DFT results

compound	symmetry	system	method	result
Ga4In3Mg	#12	-	DFT (r2SCAN)	plasma frequency 7.49 eV; rms Fermi velocity 10.9 ×10⁵ m/s; resistivity times mean free path 10.1 ×10⁻¹⁶ Ω m²; lowest plasma frequency 6.94 eV; highest plasma frequency 7.79 eV; resistivity times mean free path along best axis 9.28 ×10⁻¹⁶ Ω m²
SrYAu	P4/nmm	-	DFT (r2SCAN)	net spin moment (with spin-orbit coupling) 0.47 μB per formula unit
Cr2ZnO6	#12	-	hybrid DFT (HSE06)	theoretical least direct gap 2.86 eV
Al5IrSr	#123	-	DFT (r2SCAN)	colour CIELAB (L*) 80; colour CIELAB (a*) 2; colour CIELAB (b*) 5; colour CIELAB (C*) 5
Al3PtZr2	#194	-	DFT (r2SCAN)	field gradient Vzz (Zr) -1.01 ×10²¹ V/m²; field gradient's asymmetry (Zr) 0.11; quadrupole coupling size (Zr) 4.28 MHz; highest NQR line (Zr) 1.28 MHz; field gradient Vzz (Al) 1.19 ×10²¹ V/m²; field gradient's asymmetry (Al) 0.55
BaPt5Si2	Immm	-	DFT (r2SCAN)	electrons per atom (filled shells, Ba 5p) 6.0; band centre from the Fermi level (filled shells, Ba 5p) -13.16 eV; electrons per atom (filled shells, Pt 5d) 9.1; band centre from the Fermi level (filled shells, Pt 5d) -3.80 eV; electrons per atom (filled shells, Si 3p) 2.9; band centre from the Fermi level (filled shells, Si 3p) -5.02 eV
Zn2Ir2La	#123	-	DFT (r2SCAN)	permittivity at 633 nm (ε1) -6.6; permittivity at 633 nm (ε2) 25
Sr5Ge4	#62	-	DFT (r2SCAN)	mean Bader charge (Sr) 1.31 e; mean Bader charge (Ge) -1.64 e
Ag2BiScS4	P2/m	-	DFT (r2SCAN)	elastic constant (C46) -10.3 GPa
SnBa2	#62	-	DFT (r2SCAN)	elastic constant (C44) 10.0 GPa; elastic constant (C55) 13.0 GPa; elastic constant (C66) 17.3 GPa
HfZnBa2S5	#36	-	r2SCAN+rVV10	elastic constant (C44) 21.4 GPa; elastic constant (C55) 38.3 GPa; elastic constant (C66) 35.3 GPa
CsSbClF3	#121	-	DFT (r2SCAN)	nearest neighbours (Sb–F) 1.94 Å; nearest neighbours (Sb–Cl) 2.91 Å; nearest neighbours (Cs–F) 3.10 Å
Cu3Mg	#139	-	DFT (r2SCAN)	wavelength (dip in reflectance) 450 nm; reflectance (dip in reflectance) 41 %
Sn3ZnRh4La2	#115	119Sn Mössbauer resonance	DFT (r2SCAN)	mean isomer shift against CaSnO3 or SnO2 1.68 mm/s
NiRhSb6	C2/m	-	r2SCAN+rVV10	nearest neighbours (Ni–Sb) 2.56 Å; nearest neighbours (Rh–Sb) 2.61 Å
Zn2Pd	#63	-	DFT (r2SCAN)	reflectance (450 nm) 45 %; reflectance (550 nm) 66 %; reflectance (633 nm) 74 %; reflectance (650 nm) 75 %
ThLi2Cs2Se4	#12	-	r2SCAN+rVV10 shifted to the HSE06 gap	refractive index at 589 nm (at 3° from c) 2.25; refractive index at 589 nm (nearly perpendicular to the bc plane) 2.34; refractive index at 589 nm (along b) 2.36
ZrTi2Bi	Cmcm	-	DFT (r2SCAN)	electrons per atom (filled shells, Bi 6p) 3.7; band centre from the Fermi level (filled shells, Bi 6p) -3.85 eV
NpSrK2Cl8	#10	-	r2SCAN+rVV10	electron effective mass 26.00 electron masses
K3Rb3Te2S4	#189	-	r2SCAN+rVV10	quadrupole coupling size (K) 1.49 MHz; highest NQR line (K) 0.752 MHz; field gradient Vzz (Te) 85.8 ×10²¹ V/m²; field gradient's asymmetry (Te) 0.00; field gradient Vzz (S) 28.6 ×10²¹ V/m²; field gradient's asymmetry (S) 0.00
Zn3Ca4Si	#25	-	DFT (r2SCAN)	electrons per atom (filled shells, Zn 3d) 10; band centre from the Fermi level (filled shells, Zn 3d) -7.31 eV; electrons per atom (filled shells, Si 3p) 4.3; band centre from the Fermi level (filled shells, Si 3p) -1.66 eV
Zn9Ni2Y	#141	-	DFT (r2SCAN)	mean Bader charge (Y) 1.70 e; mean Bader charge (Ni) -0.47 e; mean Bader charge (Zn) -0.08 e
PuLi2NaCl8	#2	-	r2SCAN+rVV10	energy above hull 93 meV/atom; cohesive energy 3.44 eV/atom; density 3.10 g/cm³; formation energy with spin-orbit coupling -1.911 eV/atom
BiIrCa2N	#123	-	DFT (r2SCAN)	colour CIELAB (L*) 75; colour CIELAB (a*) 1; colour CIELAB (b*) 5; colour CIELAB (C*) 5